Crystal	Case	Theory	out-of-plane translational kinetic energy of the MoS group at time 145.3 fs [eV]	out-of-plane translational kinetic energy of the MoS group at time 181.69 fs [eV]	out-of-plane translational kinetic energy of the MoS group at time 223.14 fs [eV]
initially bare Mo(100), then modified (added S: 7.6 per nm²)	recoil ejection of MoS from the surface, kick along the outward normal to the group MoS as a whole with ligands that it shared with its neighbours, which has 9 Mo-Mo, 3 Mo-S and 4 S-Mo bonds to the surface and whose Mo lies 1.25 Å below the highest atom, 0.79 nm² cell at 0 K, one trajectory after a recoil of 10.25 eV	r2SCAN molecular dynamics	1.40	1.05	0.88